Simulation summary

compound & symmetry & case & method & remark & result \\
\hline
rhombohedral Y2O3 (yttrium sesquioxide) & #167 & (0001) slab, slab thickness = 5.1 Å & PBE & - & average nearest-neighbor distance 2.112 Å; film thickness (nucleus to nucleus) 3.738 Å; minimum nearest-neighbour distance 2.070 Å \\
Mg2ZnO3 & - & slab model of the (001) surface, approx. thickness: 9 Å, orientation: {110} (parent cubic basis), substitution: Cu for outermost Mg & PBE & - & average nearest-neighbor distance 2.071 Å; vertical distance between the top and bottom atoms 7.393 Å; substituent–host NN distance in the slab 2.089 Å \\
rhombohedral ordered In0.5Al0.5As0.5Sb0.5 & #160 & (11-20) slab, slab thickness = 5.8 Å & PBEsol & doubtful: the cell's symmetry or starting geometry may have kept it from a lower structure & average nearest-neighbor distance 2.658 Å; film thickness (nucleus to nucleus) 4.775 Å; minimum nearest-neighbour distance 2.474 Å \\
rhombohedral Si2CGe & #160 & (11-20) slab, slab thickness = 3.4 Å & PBE & - & average nearest-neighbor distance 1.944 Å; film thickness (nucleus to nucleus) 2.956 Å; minimum nearest-neighbour distance 1.781 Å \\